La3Pd2Au9 [Immm] by r2SCAN meta-GGA => interband ε2 (0.5 eV) 84, interband ε2 (0.75 eV) 49, interband ε2 (1 eV) 37, interband ε2 (1.25 eV) 28, interband ε2 (1.5 eV) 18, interband ε2 (2 eV) 14